Calculated properties

NbTlBa2O6 (R-3, no. 148), -0.8% uniaxial deformation along [0001] by DFT-HSE06 (remark: doubtful) → reciprocal of the direction-averaged inverse hole effective mass 0.682 m_0
C14H4Br10 (P-1, no. 2), at 1 gigapascals by r2SCAN+D3(BJ) → reciprocal of the direction-averaged inverse hole effective mass 1.927 m_0
C16F8I2 (P21/c), at 6 GPa by HSE06+D3(BJ) (remark: doubtful) → reciprocal of the direction-averaged inverse hole effective mass 1.661 m_0
C7H5NO5 (P-1, no. 2), (100) in-plane biaxial strain of +1.6% by r2SCAN+D3(BJ) → reciprocal of the direction-averaged inverse hole effective mass 2.721 m_0
C7H9NO2S (P1, no. 1), at 3 gigapascals by HSE06+D3 (remark: doubtful) → reciprocal of the direction-averaged inverse hole effective mass 2.155 m_0
YLaO3 (P-6m2, no. 187), (0001) plane strained biaxially by +1.6%, remaining dimensions unchanged by DFT-r2SCAN → reciprocal of the direction-averaged inverse hole effective mass 1.677 m_0, total energy per atom referenced to zero strain 6.859 meV per atom, mean biaxial stress (tension positive) 3.461 GPa
GaAl3P4S12Se4 (P1, no. 1), (001) in-plane biaxial strain of -0.5% by DFT-PBEsol → reciprocal of the direction-averaged inverse hole effective mass 0.772 m_0, total energy per atom referenced to zero strain 0.222 meV per atom, mean biaxial stress (tension positive) -0.255 GPa
C18H10O4 (P-1, no. 2) by SCC-DFTB+LJ (tight binding) (remark: doubtful) → reciprocal of the direction-averaged inverse hole effective mass 3.991 m_0
ZrYNO2 (I212121, no. 24), at 4 gigapascals by DFT-r2SCAN → reciprocal of the direction-averaged inverse hole effective mass 1.063 m_0
Cu2MgSiTe3S (Pc, no. 7) by PBEsol+D3(BJ) (remark: doubtful) → reciprocal of the direction-averaged inverse hole effective mass 0.421 m_0
C20H18 (C2, no. 5) by r2SCAN+D4 → reciprocal of the direction-averaged inverse hole effective mass 3.160 m_0
Ga2Se3 (P61, no. 169), (10-10) plane strained biaxially by +1%, remaining dimensions unchanged by DFT-PBEsol → reciprocal of the direction-averaged inverse hole effective mass 0.430 m_0, total energy per atom referenced to zero strain 1.016 meV per atom, mean biaxial stress (tension positive) 0.846 GPa